Calculated properties

DFT-PBEsol run on MnFeTe₂ (101̄0) in P3̄m1, 14.1 Å film finished: mean distance to the nearest neighbour = 2.579 Å, distance between the film's outermost nuclei = 13.05 Å, shortest distance between two atoms = 2.478 Å
DFT-r2SCAN run on InAlP₂ (100) in P4̄m2, 18.0 Å film finished: mean distance to the nearest neighbour = 2.426 Å, distance between the film's outermost nuclei = 16.77 Å, shortest distance between two atoms = 2.320 Å
DFT-PBE run on HfSi, (100) slab, about 14 Å thick, with Pd for the outermost Hf finished: mean distance to the nearest neighbour = 2.541 Å, height between the outermost atoms = 11.39 Å, distance from a replaced site to the nearest atom of the rest of the film = 2.421 Å
r2SCAN+D3(BJ) run on BiTeI in P3m1, 2D form, 3 layers finished: mean distance to the nearest neighbour = 3.117 Å, height between the outermost atoms = 17.93 Å, mean spacing of the layers = 7.071 Å
DFT-PBE run on Hf₂TiCN₂ (101̄0) in P3̄m1, 11.0 Å film finished: mean distance to the nearest neighbour = 2.117 Å, distance between the film's outermost nuclei = 9.801 Å, shortest distance between two atoms = 1.920 Å
DFT-PBEsol run on TiGeSi (001) in C2/c, 8.6 Å film finished: mean distance to the nearest neighbour = 2.528 Å, distance between the film's outermost nuclei = 6.824 Å, shortest distance between two atoms = 2.442 Å
DFT-PBEsol run on tetragonal GeO₂ (100), 6.6 Å film finished: mean distance to the nearest neighbour = 1.857 Å, distance between the film's outermost nuclei = 6.383 Å, shortest distance between two atoms = 1.833 Å
DFT-PBE run on GaAlN2 in Pmn21, (100) surface, 9.5 Å film finished: mean distance to the nearest neighbour = 1.872 Å, distance between the film's outermost nuclei = 8.034 Å, shortest distance between two atoms = 1.796 Å
PBE+D3(BJ) run on TiSSe in R3m, 2D form, 3 layers finished: mean distance to the nearest neighbour = 2.468 Å, height between the outermost atoms = 15.10 Å, mean spacing of the layers = 5.989 Å
DFT-PBEsol run on Ni₂GeSi (100) in Pmn2₁, 8.4 Å film finished: mean distance to the nearest neighbour = 2.274 Å, distance between the film's outermost nuclei = 6.822 Å, shortest distance between two atoms = 2.226 Å
DFT (LDA) run on PtNiSiGe in P21, (100) surface, 10.8 Å film finished: mean distance to the nearest neighbour = 2.322 Å, distance between the film's outermost nuclei = 9.896 Å, shortest distance between two atoms = 2.232 Å
DFT-PBE run on WGeSi (100) in I4mm, 9.9 Å film finished: mean distance to the nearest neighbour = 2.610 Å, distance between the film's outermost nuclei = 8.452 Å, shortest distance between two atoms = 2.533 Å